Simulation summary

At the DFT-LDA level, TiRuAl2 (F-43m, no. 216) (+2.25% (111) biaxial strain, out-of-plane dimension fixed) (remark: doubtful: the gap is so narrow that the bands may be inverted) shows a hole conductivity effective mass (directional harmonic mean) of 0.635 m_0.
According to DFT (PBEsol), SrSn2NiF8 (P2/m, no. 10) (fixed SrCo2NiF8 cell) has a hole conductivity effective mass (directional harmonic mean) of 1.455 m_0 and a maximum spin magnetic moment on a single atom of 1.595 Bohr magnetons.
At the DFT-LDA level, SrAg2F8 (I422, no. 97) shows a hole conductivity effective mass (directional harmonic mean) of 3.005 m_0.
At the r2SCAN+D3(BJ) level, C34H44 (P-1) (at 4.5 GPa) (remark: doubtful) shows a hole conductivity effective mass (directional harmonic mean) of 3.329 m_0.
According to DFT (PBEsol), SnPb5S3Te3 (Cm) (remark: doubtful: the gap is so narrow that the bands may be inverted) has a hole conductivity effective mass (directional harmonic mean) of 0.152 m_0.
According to HSE06+D3, C6H8O4 (P1, no. 1) (+3.6% (010) biaxial strain, out-of-plane dimension fixed) (remark: doubtful) has a hole conductivity effective mass (directional harmonic mean) of 5.265 m_0.
At the DFT (PBEsol) level, SnZn4Se5 (I-4m2) (remark: doubtful) shows a hole conductivity effective mass (directional harmonic mean) of 0.729 m_0.
At the SCAN level, BiMoN3 (Ama2, no. 40) (uniaxial [100] strain of +1%) shows a hole conductivity effective mass (directional harmonic mean) of 0.457 m_0.
According to DFT (PBEsol), Ag2SiS3 (P21/c, no. 14) (ε = +3% along [010], all other strain components zero) has a hole conductivity effective mass (directional harmonic mean) of 1.828 m_0, a ΔE vs. the undeformed cell of 3.808 meV atom⁻¹ and a σ_uniaxial (tensile > 0) of 1.987 GPa.
At the DFT (PBEsol) level, SrHOF (P63mc, no. 186) (remark: doubtful) shows a hole conductivity effective mass (directional harmonic mean) of 6.436 m_0.
According to DFT (PBEsol), Ta3NbO10 (Cm) (remark: doubtful) has a hole conductivity effective mass (directional harmonic mean) of 2.154 m_0.
At the rVV10 level, C10H6Cl2N2S2 (P-1, no. 2) (remark: doubtful) shows a hole conductivity effective mass (directional harmonic mean) of 6.370 m_0.
At the r2SCAN meta-GGA level, ordered In0.5Ga0.5P (P3m1, no. 156) shows a hole conductivity effective mass (directional harmonic mean) of 0.243 m_0.
According to LMBJ, KAgTlAlS4 (I-4, no. 82) has a hole conductivity effective mass (directional harmonic mean) of 1.861 m_0.
At the DFT-LDA level, Rb2NbO3F (I4mm, no. 107) shows a hole conductivity effective mass (directional harmonic mean) of 1.574 m_0.
At the r2SCAN meta-GGA level, Cu2CdSiTe4 (Aem2, no. 39) (remark: doubtful) shows a hole conductivity effective mass (directional harmonic mean) of 0.203 m_0.